Simulation summary

CdSnS2 (space group P4/mmm), neutral S-on-Sn antisite, 32-atom cell, from the pure elements
functional: DFT-HSE06
remark: doubtful: it includes the strain energy of another functional's geometry
defect formation enthalpy ΔH<sub>f</sub>: 2.68 eV

hexagonal SnPdSr (space group No. 189)
functional: PET-OMAD-S (machine-learned potential)
shear modulus (VRH average): 28.93 GPa
polycrystalline Young's modulus (Hill): 75.48 GPa
C11: 99.60 GPa
C12: 42.29 GPa
C13: 52.51 GPa
C33: 85.32 GPa